Ru2Cl5Br (Amm2) / r2SCAN / density of states within about 0.4 eV of the Fermi level: 0.695 states/eV per atom
CrMnAs (P4/nmm), Mg_Mn defect, 1 in 8 / PBEsol / lattice constant a: 3.630 Å / lattice constant c: 6.108 Å / mean distance from the doped site to its 9 nearest neighbours: 2.686 Å / change in volume per atom: 3.108 %
Ta3Nb2Fe (Cmmm), neutral Ta vacancy (next to 4 Fe, 4 Nb and 6 Ta), 24-atom cell / r²SCAN+rVV10 / density of states within about 0.4 eV of the Fermi level: 1.101 states/eV per atom / spin polarisation near the Fermi level: -0.27 % / net spin moment of the cell: 4.07 μB / largest spin moment on one atom: 2.320 μB
MgGa (P-6m2), (11-20) surface, 6.3 Å film / r2SCAN (remark: doubtful) / density of states within about 0.2 eV of the Fermi level: 0.407 states/eV per atom
monoclinic MnGeO3(001) slab, 10.3 Å film / rigid-ion Morse (force field) (remark: not the ground state) / surface energy: 1.38 J/m2
RbKC2 (Pnma), (010) surface, 14.3 Å film / LDA / electron affinity: 1.05 eV
Cd2Si2SbPAs2 (C2) / HSE06 / elastic Debye temperature: 302.2 K
CrFe3Sb4(10-10) slab (P-3m1), 10.2 Å film / HSEsol / calculated band gap: 0.00 eV